Calculated properties

crystal	system	functional	remark	Q_Bader of N (ground state) [e]	net Bader charge of the core-ionized nitrogen atom, core-hole charge included [e]	change in adsorbate Bader electron population from the ground state to the core-hole state (overestimates electron transfer)
unpassivated silicon (100) in the p(2×2) tilted-dimer structure	N atom (bonded to 3 Si of the surface) of reacted NF3 (split into N (on Si) and 3 × F (on Si)), coverage 0.85 per nm²	r²SCAN on r²SCAN+rVV10 geometries	other products may be lower	-2.25	-1.73	0.41